According to HSE06@PBE, ordered Sn0.5Ge0.5Se (Pmc21, No. 26) (under biaxial strain of +1% in the (001) plane, other dimensions fixed) has a theoretical band gap of 1.18 eV. According to PET-OMat-S (machine-learned potential), RbLiCuBr4 (I-4m2) has a bulk elastic modulus of 12 GPa. At the GGA-PBE level, Ta6FeNi (Pm-3, No. 200) shows a volume of 16.5 Å³ per atom. At the SevenNet-l3i5 (machine-learned potential) level, CaTaO3 (Pm-3m, No. 221) shows a bulk elastic modulus of 197 GPa. At the PET-OMat-S (machine-learned potential) level, TaW6Mo (R-3m) (+4.5% shear strain between [0001] and [1-100]) shows a strain-induced change in total energy of 13.65 meV atom⁻¹ and a τ_shear of 5.953 GPa. At the GGA-PBEsol level, yttrium fluoride (P-3m1, No. 164) (at a pressure of 12 GPa) (remark: doubtful) shows a theoretical lowest direct band-gap energy E_dir of 7.624 eV. According to GGA-PBE, tantalum pentoxide (Pbam, No. 55) (remark: doubtful: it includes the strain energy of another functional's geometry) has a relative energy E_rel (reference: I4/mmm structure) of -53.86 meV atom⁻¹. At the GGA-PBEsol level, FeVSi2 (P21) shows a theoretical density of 5.724 g/cm^3, an average nearest-neighbor distance of 2.303 Å, a lattice parameter along the a axis of 4.554 Å, a cell length b of 4.545 Å, a length of lattice vector c of 4.569 Å and a conventional unit cell angle β of 91.61 deg. At the GGA-PBE level, B4Al4N5P3 (Pm, No. 6) shows a formation energy of -0.48 eV/atom. According to GGA-PBEsol, zinc blende boron phosphide (uniaxial strain ∥ [111]: -0.5%) has a strain-induced change in total energy of 0.382 meV atom⁻¹ and a stress along the uniaxial loading direction (positive for tension) of -2.076 GPa. At the GGA-PBEsol level, BeTeO4 (I-4) (remark: doubtful) shows a directionally averaged hole effective mass (harmonic mean) of 2.368 m_e. At the DFT-LDA level, ordered W0.5Mo0.5STe (P-6m2, No. 187) (biaxial ε_∥ = -0.8%, (10-10) plane) shows a strain-induced change in total energy of 1.111 meV atom⁻¹ and an average in-plane normal stress (+ tensile, − compressive) of -0.976 GPa.